Formula  Symmetry  Functional  Result
CsSn<sub>4</sub>Bi<sub>3</sub>  P4/mmm, no. 123  HSE06  density of states within about 0.2 eV of the Fermi energy 0.359 states/eV per atom
FrMgI3  P63/mmc  PBEsol  hole effective mass (harmonic mean over directions) 0.894 m_0; Voigt–Reuss–Hill shear modulus 4.02 GPa; Hill-averaged Young's modulus 10.89 GPa; elastic constant C<sub>11</sub> 24.31 GPa; elastic constant C<sub>12</sub> 8.22 GPa; elastic constant C<sub>13</sub> 4.06 GPa
PbGeTe<sub>3</sub>  P-31m, no. 162  LAK  density of states within about 0.4 eV of the Fermi energy 0.458 states/eV per atom
LuGa<sub>4</sub>N<sub>5</sub>  I4/m, no. 87  OFR2  electron effective mass 0.25 m_0